[r2SCAN+rVV10] wurtzite Al0.86B0.14N(0001) film sandwiched between Ta-terminated TaN(111) electrodes under short-circuit conditions, 8-cation-plane film, zigzag-chain ordered alloy, rock-salt TaN electrodes strained in-plane to match the film, single domain, plane 1 at the interface that P points away from (remark: not checked against measurements; an interface reacted): layer-resolved out-of-plane cation–anion polar shift (cation layer 1) = 0.56 Å, layer-resolved out-of-plane cation–anion polar shift (cation layer 2) = 0.57 Å, layer-resolved out-of-plane cation–anion polar shift (cation layer 3) = 0.56 Å, layer-resolved out-of-plane cation–anion polar shift (cation layer 4) = 0.56 Å, layer-resolved out-of-plane cation–anion polar shift (cation layer 5) = 0.56 Å, layer-resolved out-of-plane cation–anion polar shift (cation layer 6) = 0.56 Å